Compound	Space group	Theory	Elastic constant C44 [GPa]	Poisson's ratio νH in the Hill approximation	Polycrystalline longitudinal sound velocity [km/s]	Aggregate shear-wave velocity VS [km/s]	θD^el [K]
Al4B3N6P	R3m	PET-OMat-S (machine-learned potential)	79.13	0.308	10.12	5.331	836.8